LuWO₄ (space group P2/c) by r2SCAN+U => formation energy from the elements -2.95 eV per atom
BaMg₂S₃ (space group C2/m) by r2SCAN+rVV10 => formation energy from the elements -1.88 eV per atom
TmBi2O4I (space group P4/mmm) by DFT (r2SCAN) => formation energy from the elements -2.11 eV per atom
LuTa3O9 (space group P21) by DFT (r2SCAN) => formation energy from the elements -3.29 eV per atom
RbTbSe₂ (space group R3̄m) by r2SCAN+rVV10 => formation energy from the elements -2.04 eV per atom
MgCu2-type BaPt₂ by r2SCAN+rVV10 => formation energy from the elements -0.87 eV per atom
SnB₂S₄ (space group Cccm) by r2SCAN+rVV10 => formation energy from the elements -0.47 eV per atom
Mg₂MnPd₅ (space group Pbam) by DFT (r2SCAN) => formation energy from the elements -0.57 eV per atom
Au₈Sc₇RhS₁₆ (space group R3̄m) by r2SCANh => formation energy from the elements -1.31 eV per atom
Sr3Bi2Se6 (space group Cmcm) by DFT (r2SCAN) => formation energy from the elements -1.45 eV per atom
MgCu2-type SrAl2 (space group Fd-3m) by DFT (r2SCAN) => formation energy from the elements -0.28 eV per atom
BaLa₂O₄ (space group Fd3̄m) by r2SCAN+rVV10 => formation energy from the elements -3.44 eV per atom